Computed values

F_O–Vac_Si in α-quartz silica (P3₂21, No. 154) (charge +1) was studied in r2SCAN (remark: such values missed their lab check; an unsure alignment), where its O 1s XPS binding energy shift from the pristine host (initial-state approximation, one atom 3.8 Å away from the defect center) equals 0.32 eV, its O 1s XPS binding energy shift from the pristine host (initial-state approximation, one atom 4.3 Å away from the defect center) equals 0.52 eV, its O 1s XPS binding energy shift from the pristine host (initial-state approximation, one atom 4.5 Å away from the defect center) equals 0.53 eV, its O 1s XPS binding energy shift from the pristine host (initial-state approximation, one atom 4.7 Å away from the defect center) equals 0.42 eV and its O 1s XPS binding energy shift from the pristine host (initial-state approximation, one atom 4.8 Å away from the defect center) equals 3.29 eV.